First-principles data

Task: estimate the transition-state theory on RPBE//r2SCAN+rVV10 result for the etch step (*Si)SiH2(OH) + HF(g) + H2O(g) → *SiH + H2O(g) + SiH2F(OH)(g) (HF breaking the last Si-Si back bond, with H2O as the proton's relay) on (111) surface of silicon with one H atop every top-layer Si atom (1.15 nm² cell) (remark: r2SCAN+rVV10 missed its lab check on barriers).
Answer: lg(k/s⁻¹) at 25 °C, reactant already adsorbed -13.1, lg(k/s⁻¹) at 250 °C, reactant already adsorbed -2.9 and lg(k/s⁻¹) at 600 °C, reactant already adsorbed 2.4

Task: estimate the transition-state theory on RPBE//r2SCAN+rVV10 result for the etch step *RhCl + *Cl → RhCl2(g) (the Rh is an adatom, and takes Cl from the terrace) on Rh(111) with 1.0 Cl/nm² on the terrace (0.99 nm² cell) (remark: not checked against measurements; a higher saddle may lie on the way; its electronic state is in doubt; r2SCAN+rVV10's magnetism here may be an artefact; the products lie above the transition state).
Answer: log10 of the barrier-crossing rate constant in s⁻¹ at 25 °C 11.8

Task: estimate the transition-state theory on RPBE//r2SCAN+rVV10 result for the reaction SiH2* → SiH* + H* (decomposition of an adsorbed fragment; the group's H moves to a surface Ge atom that is bonded to its site) bridging neighbouring atoms of two dimers in one row (Ge and Ge) on otherwise clean Ge(001)-2×1, strained by +1.5% in its plane (2.64 nm² cell) (remark: r2SCAN+rVV10 missed its lab check on barriers; a state with two lone dangling bonds may have a lower, spin-polarized form).
Answer: log₁₀ of the first-order rate constant for barrier crossing at 300 °C, in s⁻¹ 6.1, log₁₀ of the first-order rate constant for barrier crossing at 400 °C, in s⁻¹ 7.1 and log₁₀ of the first-order rate constant for barrier crossing at 500 °C, in s⁻¹ 7.9

Q: What does transition-state theory on RPBE//r2SCAN+rVV10 give for the reaction H* + H* → H2(g) (recombinative desorption) at the two atoms of one dimer (Ge-H and Si-H) on Ge(001)-(2×1)-H surface (2.56 nm² cell) (remark: r2SCAN+rVV10 missed its lab check on barriers; a higher saddle may lie on the way; other bonds change too; the surface rearranged as it relaxed)?
A: The log₁₀ of the first-order rate constant for barrier crossing at 300 °C, in s⁻¹ is -3.4, the log₁₀ of the first-order rate constant for barrier crossing at 400 °C, in s⁻¹ is -0.9 and the log₁₀ of the first-order rate constant for barrier crossing at 500 °C, in s⁻¹ is 1.0.

Q: What does transition-state theory on HSE06-D3(BJ)//r2SCAN+rVV10 give for the reaction N-H* + SiH2Cl2 → N-SiHCl2* + H2 (first ligand exchange) on NH$_{2}$/NH-terminated β-Si$_{3}$N$_{4}$(0001) (6.0 and 6.0 nm⁻², respectively) (1.50 nm² cell) (remark: r2SCAN+rVV10 missed its lab check on barriers; other bonds change too)?
A: The lg(k/s⁻¹) for passage over the barrier from the adsorbed state at 300 °C is 2.4 and the lg(k/s⁻¹) for passage over the barrier from the adsorbed state at 400 °C is 3.8.

Task: estimate the transition-state theory on r2SCAN+rVV10 result for the reaction Ti(NMe2)4 → Ti(NMe2)3* + NMe2* (dissociative adsorption) on bare Ru(0001) surface (1.01 nm² cell) (remark: this method missed its lab check on barriers).
Answer: common logarithm of the rate constant in s⁻¹ for the adsorbed reactant to cross the barrier at 100 °C 2.9, common logarithm of the rate constant in s⁻¹ for the adsorbed reactant to cross the barrier at 200 °C 5.1, common logarithm of the rate constant in s⁻¹ for the adsorbed reactant to cross the barrier at 300 °C 6.6 and common logarithm of the rate constant in s⁻¹ for the adsorbed reactant to cross the barrier at 400 °C 7.6

Q: What does transition-state theory on rev-vdW-DF2//r2SCAN+rVV10 give for the reaction Cl* + H* → HCl(g) (recombinative desorption) at the two atoms of one dimer (Si-Cl and Si-H) on otherwise clean 2×1-reconstructed Si(001) with one As atom at the closest like top site that shares no bond with the site (2.36 nm² cell) (remark: r2SCAN+rVV10 missed its lab check on barriers; the products lie above the transition state; the saddle may be that of another motion)?
A: The log₁₀ of the first-order rate constant for barrier crossing at 400 °C, in s⁻¹ is -4.3, the log₁₀ of the first-order rate constant for barrier crossing at 600 °C, in s⁻¹ is 0.1, the log₁₀ of the first-order rate constant for barrier crossing at 800 °C, in s⁻¹ is 2.9 and the log₁₀ of the first-order rate constant for barrier crossing at 1000 °C, in s⁻¹ is 4.8.

Task: estimate the transition-state theory on rev-vdW-DF2//r2SCAN+rVV10 result for the etch step *WOF2 + *F → WOF3(g) (the W is an adatom, and takes F from the terrace) on W(110) with 8.0 F/nm² on the terrace (1.13 nm² cell) (remark: not checked against measurements; a higher saddle may lie on the way; the products lie above the transition state; the saddle may be that of another motion).
Answer: log10 of the barrier-crossing rate constant in s⁻¹ at 25 °C 3.8, log10 of the barrier-crossing rate constant in s⁻¹ at 250 °C 8.0 and log10 of the barrier-crossing rate constant in s⁻¹ at 600 °C 10.3